Calculated properties

Task: estimate the MS-B86bl result for RhZnCu4 (F-43m).
Answer: N(E) within ~0.2 eV of EF 0.454 states/eV per atom

Task: estimate the PBEsol result for CdZn2STe2 (I-4m2) (+3% uniaxial strain along [001]) (remark: without LO-TO splitting).
Answer: maximum zone-center phonon frequency (no LO-TO splitting) 257 cm⁻¹

Task: estimate the r2SCAN+SOC result for In2CuGa3O6 (C2/m).
Answer: N(E) within ~0.4 eV of EF 0.206 states/eV per atom

Task: estimate the HSE06 result for ZrNb2Te6 (P-31m) (remark: doubtful: it includes the strain energy of another functional's geometry).
Answer: E_form -0.65 eV/atom

Q: What does PBEsol give for ZrMoW2N2 (Amm2)?
A: The wavenumber of the lowest-lying optical phonon at the Brillouin zone centre (negative if imaginary) is -30.49 cm⁻¹.

Q: What does HSE06 give for CaCd3F8 (Pm-3m)?
A: The V/N is 13.4 Å³ per atom.

Q: What does PBEsol+D3(BJ) give for CSe2 (Cmce) (at 1.5 GPa) (remark: doubtful: it relaxed to a cell whose proportions differ from the given one's by over 8%; without LO-TO splitting)?
A: The maximum zone-center phonon frequency (no LO-TO splitting) is 1231 cm⁻¹.

Q: What does PBEsol+DMFT give for ZrTiPt2Si2 (P-4m2)?
A: The long-time d-shell moment in the paramagnet (maximum over sites) is 0.064 μB and the largest unscreened (instantaneous) d-shell local moment is 1.566 μB.

Q: What does r2SCAN give for CsYTe2 (R3m)?
A: The V/N is 39.9 Å³ per atom.

Task: estimate the AM05 result for Ba2Mg3Al (R-3m).
Answer: E_form -0.09 eV/atom

Q: What does r2SCAN give for RbNaAg4Au2S4 (C2/m)?
A: The V/N is 26.8 Å³ per atom.

Q: What does r2SCAN give for InAl2P2Sb (Cm) (+2.4% uniaxial strain along [100])?
A: The unit-cell parameter a is 13.92 Å, the length of lattice vector b is 4.120 Å, the c lattice constant is 5.826 Å, the density ρ is 3.879 g/cm^3, the average nearest-neighbor distance is 2.462 Å and the shortest Sb–neighbor distance in the first coordination shell is 2.627 Å.

Task: estimate the optB88-vdW result for Mn2IrB2 (Cmmm) (remark: doubtful: it includes the strain energy of another functional's geometry).
Answer: E_form -0.29 eV/atom

Task: estimate the MS-PBEl result for Ir2CuAl (P4/mmm).
Answer: V/N 13.0 Å³ per atom

Q: What does r2SCAN give for In2AlGaTe6 (P1)?
A: The calculated Eg (direct) is 1.201 eV.

Q: What does r2SCAN+rVV10 give for InBN2 (P-4m2) (+0.75% biaxial strain in the (110) plane)?
A: The E(ε) − E(0) is 1.223 meV per atom and the average in-plane stress (tensile positive) is 2.718 GPa.

Q: What does r2SCAN give for CaZrCo2 (P4/mmm) (on the lattice of CaZrIr2) (remark: doubtful)?
A: The mean Fermi speed is 3.368 10⁵ m/s.

Task: estimate the HSE06 result for AcLuS3 (Cmcm) (on the lattice of AcLuSe3).
Answer: calculated bandgap energy 2.13 eV

In the lab, unstrained LaAlO3 (perovskite, R-3c) shows a band gap of 5.6 eV.
Q: What does DD-PBE0 give for rhombohedral LaAlO3 (+2% uniaxial strain along [11-20])?
A: The calculated Eg (direct) is 5.473 eV.

Q: What does PBEsol give for In2GaAs3 (Cmc21)?
A: The E_form is -0.21 eV/atom.

Q: What does PBEsol give for Cu5In (C2/m) (+3% biaxial strain in the (001) plane)?
A: The N(E) within ~0.2 eV of EF is 0.320 states/eV per atom, the E(ε) − E(0) is 14.83 meV per atom and the average in-plane stress (tensile positive) is 5.483 GPa.

Q: What does PET-OMat-S (machine-learned potential) give for ScAlN2 (P2/m)?
A: The V/N is 10.1 Å³ per atom.

Q: What does WC give for Y3Ag2Al (P4/mmm)?
A: The V/N is 23.0 Å³ per atom.

Q: What does N12 give for weberite-type La3TaO7 (Cmcm) (-1% uniaxial strain along [100])?
A: The E(ε) − E(0) is 0.870 meV per atom and the applied uniaxial stress (σ > 0 for tension) is -1.766 GPa.